* BZBP (Ba3ZnB5O10(PO4)) [Pmn21, orthorhombic]: r2SCAN electron polaron coupling constant α 3.24, conduction-band polaron binding energy 165 meV, electron polaron effective mass 1.2 mₑ, average LO phonon energy 49 meV